1. CaLaCu2O5 (P4/mmm, no. 123): DFT-r2SCAN oxygen 2p occupation number per atom 5.1, band center ε_2p − E_F of occupied O states -3.17 eV